- RbLiHgF6 (space group P312): PET-MAD-S 1.6 (machine-learned potential) incompressibility 27 GPa
- Mo2HfCN2 (space group I4mm, No. 107): MACE-MPA-0 (machine-learned potential) incompressibility 334 GPa